First-principles data

Compound & Symmetry & System & Functional & Calculated E$_{g}$ [eV] \\
\hline
trigonal SnSi$_{3}$C$_{4}$(11$\bar{2}$0) surface & P3m1, #156 & 8.0 Å film & HSE06@PBE & 1.0 \\
rhombohedral V$_{2}$CO(11$\bar{2}$0) surface & R$\bar{3}$m, #166 & 7.3 Å film & DFT-PBEsol & 0.0 \\